First-principles data

Formula  Space group  Case  Theory  Remark  Result
Mn2TiS4  Cm, monoclinic  -  HSE12  -  theoretical band gap 0.00 eV
Sc5Pt4Ga  P4/mmm  (110) surface, 9.3 Å film  PET-MAD-S 1.6 (machine-learned potential)  -  surface energy 1.17 J/m2
Na2SVO4F3  P-1, triclinic  neutral vacancy on the O sublattice (site 1 of 4), 44-atom cell  HSE06  doubtful  theoretical widest gap near the Fermi level 3.176 eV
K2MoO3S  C2/m  neutral S vacancy, 28-atom cell, from the pure elements  WC  doubtful: it includes the strain energy of another functional's geometry  formation energy 3.27 eV
AgAl3 (1 0 0) surface  P4/nmm, tetragonal  8.6 Å film  r2SCAN  -  surface energy 0.98 J/m2
Ti3Ni3PtBi4  Cm  -  PBEsol  -  volume 20.0 Å³/atom
La2Rh2Pd  P4/mbm  (100) surface, 3.7 Å film  HISS  -  density of states within about 0.2 eV of the Fermi level 0.474 states/eV per atom
HfRuCoAl  F-43m, cubic  -  MACE-MPA-0 (machine-learned potential)  without LO-TO splitting  highest zone-center phonon 293 cm-1
K4NiPdTe4  C2/m  -  r2SCAN  -  density 4.306 g/cm³; mean distance to the nearest neighbour 2.951 Å; lattice constant a 11.03 Å; lattice constant b 7.910 Å; lattice constant c 7.874 Å; β of the conventional cell 110.9 °
Ba2HfSe4 (1 0 0) surface  I4/mmm, tetragonal  7.7 Å film  HISS  -  theoretical band gap 1.88 eV
FeB-type titanium monosilicide  -  Cd dopant on a Si site, 1 in 16  HSE03+SOC  -  density of states within about 0.4 eV of the Fermi level 0.375 states/eV per atom
MnFe5Ni4  P4mm  -  SevenNet-l3i5 (machine-learned potential)  -  elastic constant C44 122.2 GPa; Poisson's ratio (Hill average) 0.326; longitudinal speed of sound in a polycrystal 5.832 km/s; transverse speed of sound in a polycrystal 2.961 km/s; elastic Debye temperature 436.9 K
ZrTi2VN4  F222, orthorhombic  neutral vacancy on the vanadium sublattice, 32-atom cell  r2SCAN+rVV10  -  density of states within about 0.4 eV of the Fermi level 0.358 states/eV per atom; spin polarisation near the Fermi level -3.63 %; net spin moment of the cell 1.411 μB; largest spin moment on one atom 1.690 μB
Cs2TeI4  I4/mmm  Bi substituting for Te, 1 in 4  r2SCAN  -  substitution energy -0.47 eV
Rh5Pt3  P4/mmm, tetragonal  -  r2SCAN  -  formation energy -0.02 eV/atom
Bi2STeI2  -  neutral vacancy on the Bi sublattice (next to 3 I, 2 S and 1 Te) in a sheet, 36-atom cell  HISS  -  theoretical widest gap near the Fermi level 1.379 eV; theoretical gap between filled and empty levels 1.379 eV; net spin moment of the cell 1 μB; largest spin moment on one atom 0.360 μB
LiCuAg2Cl4  I-42m, tetragonal  -  PET-OMAD-S (machine-learned potential)  -  elastic Debye temperature 102.8 K
Fe4Co3NiB4  Amm2, orthorhombic  neutral vacancy on the Fe sublattice (site 2 of 3), 36-atom cell, from the pure elements  SevenNet-l3i5 (machine-learned potential)  -  formation energy 1.96 eV
Mg2InPN4  Pmn2_1, orthorhombic  Ge dopant on an In site, 1 in 8  r2SCAN  -  substitution energy 1.40 eV
In7GaSe8  R3m  sheet, 1 layer  vdW-DF  -  cleavage energy 0.24 J/m2
Ba2Cu3O5  C2/m, monoclinic  -  HSE06  -  density of states within about 0.4 eV of the Fermi level 0.197 states/eV per atom
RbLiCl2  Cmcm, orthorhombic  -  PBEsol  -  volume 26.1 Å³/atom
Li5CuSb2S8  P1, triclinic  -  PET-OMAD-S (machine-learned potential)  -  formation energy -0.75 eV/atom
Bi2WO6  P42/mnm  neutral H interstitial, 36-atom cell, from the pure elements  AM05  doubtful: it includes the strain energy of another functional's geometry  formation energy 2.57 eV